DFT results

reaction Ru(CH2CHCH2)2(cod)* → Ru(CH2CHCH2)2* + cod* on Ru(0001) precovered with 10.1 H per nm², 1.59 nm² cell, cod: 1,5-cyclooctadiene by harmonic transition-state theory on RPBE//rev-vdW-DF2 (remark: the search may have missed a lower arrangement of the layer; DFT didn't follow the whole path; may be too fast, as any rise to the separated fragments isn't counted) => log10(s$_r$) at 300 °C, with s$_r$ the reactive sticking coefficient without blocking by the layer -24.9
SiO$_2$(101) (α-cristobalite) with a surface hydroxyl density of 4.9 nm⁻² in the form of single silanols, etch step (*O)3Si(OH) + HF(g) + HF(g) → (*O)3SiF + HF(g) + H2O(g) (HF replacing OH, with a second HF as the proton's relay), 1.63 nm² cell by transition-state theory on HSE06-D3(BJ)//r²SCAN+rVV10 (remark: r2SCAN+rVV10 missed its lab check on barriers) => lg(k/s⁻¹) at 25 °C, reactant already adsorbed -5.8, lg(k/s⁻¹) at 250 °C, reactant already adsorbed 1.7, lg(k/s⁻¹) at 600 °C, reactant already adsorbed 5.6
hydroxylated wurtzite ZnO(0001) with a bridging OH density of 5.6 × 10¹⁴ cm⁻², N atom (in C4H12InN2; bonded to 2 C and In, and to Zn of the surface) of the adsorbed product of the step O-H* + In(NMe2)3 → O-In(NMe2)2* + HNMe2, coverage 0.92 per nm² by PBEsol ΔSCF on r²SCAN+rVV10 geometries (remark: its lab check passed, but had no case like this; the slab has an unscreened polarization field; the slab's own field lowers the top's lines by roughly 0.2 eV against the substrate's; the product may have lower forms) => N 1s BE (vs. E$_{vac}$ of the adsorbate-free surface, one-point calibration to experiment) 401.56 eV
dissociation step *CH$_3$C → *CH$_3$ + *C on the (100) facet of Rh by harmonic transition-state theory on rev-vdW-DF2 (remark: this method missed its lab check on barriers) => lg(k$_{fwd}$/s⁻¹) at 200 °C 1.2, lg(k$_{fwd}$/s⁻¹) at 300 °C 3.3, lg(k$_{fwd}$/s⁻¹) at 400 °C 4.7, log10 of the reverse rate constant in s⁻¹ at 300 °C, per site at unit coverages 4.0
bare rutile SnO$_2$(110) slab, etch step *OH + *OH → *O + H2O(g) (H2O forming from OH and a neighbouring OH; once the site has reacted with 2 HBr), 1.29 nm² cell by r²SCAN+rVV10 (remark: sensitive to the slab's thickness; the initial surface may have a lower form) => calculated thin-slab energy gap before the reaction step, taking surface states into account 1.42 eV
third transition state in the aqueous oxidation of the Si-As bond of SiH2(OH)-AsH2 (a cluster model of arsenic-doped silicon) by H2O2 with HCl, 3 further explicit waters, etchant at 1 mol/L, its parts already together, multistep oxidation; at this point: As-O forms, Si-As breaks, O-O breaks and H transfer by ωB97M-V/SMD//B3LYP-D4 => bond order (Wiberg) of the Si–As linkage to the departing fragment 0.75, IAO charge on the central Si atom 1.04 e, leaving As atom charge (IAO) -0.16 e
amorphous indium-zinc oxide (1:2 In:Zn), Zn atom (bonded to 4 O; 3.02 Å from the defect) at interstitial H (charge -1; as H on metal; nearest metals Zn at 1.7 Å, Zn at 1.8 Å, In at 2.9 Å, Zn at 3.0 Å and Zn at 3.2 Å) by LAK on r²SCAN geometries (remark: such values missed their lab check; a learned potential made the glass; usually not the lowest form at this charge; the sign means little, as η is near 1) => ⁶⁷Zn C_Q 20.1 MHz
amorphous indium gallium zinc oxide with an atomic ratio of In:Ga:Zn = 5:1:3, O atom (bonded to 1 In, 1 Ga and 1 Zn at 1.85 to 2.07 Å), defect-free, quenched sample 6 by DFT (r2SCAN) (remark: such values missed their lab check; a learned potential made the glass) => electric quadrupole coupling constant C_Q of the O-17 nucleus 4.07 MHz, η$_Q$ 0.87
InAl7N8 (Cm), interstitial Pd, an ordered alloy, with the pure elements as reservoirs by hybrid DFT (HSE06) (remark: a lower state may be missing; a hybrid suits this metal reservoir poorly; not checked against measurements) => defect formation energy with E$_F$ halfway between the VBM and CBM 4.99 eV, equilibrium charge state for a mid-gap Fermi level 0.00 e, charge-state +3 formation energy (E$_F$ at the VB maximum) 2.12 eV, charge-state +2 formation energy (E$_F$ at the VB maximum) 2.37 eV, charge-state +1 formation energy (E$_F$ at the VB maximum) 3.44 eV, charge-state 0 formation energy (E$_F$ at the VB maximum) 4.99 eV
Ir(211) surface step CH$_3$OH(a) → CH$_2$OH(a) + H(a) (1.6 MeCp/nm² preadsorbed), 1.82 nm² cell by optB88-vdW//rev-vdW-DF2 (remark: not checked against measurements) => energy change of the surface reaction, each species adsorbed on its own -0.57 eV
the reaction SiH2I2* → SiHI2* + H* on Si-terminated tetragonal WSi2(112) precovered with 6.4 CH per nm², 1.24 nm² cell by RPBE//rev-vdW-DF2 (remark: the surface itself rearranges; the layer rearranges into a higher form than its reference, and a lower one may exist; the saddle is mainly another motion than the bond's breaking; the reactant is unbound in this method, so this means little) => activation barrier relative to the adsorbed reactant 0.73 eV
amorphous gallium-zinc oxide (2:1 Ga:Zn), O atom (bonded to 1 Ga and 3 Zn at 1.85 to 2.13 Å), defect-free, quenched sample 6 by DFT (r2SCAN) (remark: such values missed their lab check; a learned potential made the glass) => electric quadrupole coupling constant C_Q of the O-17 nucleus 2.85 MHz, η$_Q$ 0.72